{"formula": "Si", "case": "platinum at a substitutional site adjacent to aluminum at a substitutional site (PtSi–AlSi), charge 0, spin 1/2, about C1 symmetry, nucleus: Si with 4 Si at 2.35 to 2.36 Å, 3.78 Å from the atom with the most spin", "xc": "PBEsol on HSE06 geometries", "spin-up minus spin-down electron count in the atom's Voronoi cell [electrons]": 0.025}